DFT results

| crystal | space group | method | maximum local magnetic moment [μB] | saturation magnetic polarisation J$_s$ [T] | energetic preference for ferromagnetism over the lowest-lying alternative ordering [meV per magnetic atom] |
|---|---|---|---|---|---|
| RbCrSnS$_4$ | Pm, No. 6 | r²SCAN+rVV10 | 2.76 | 0.00 | -21 |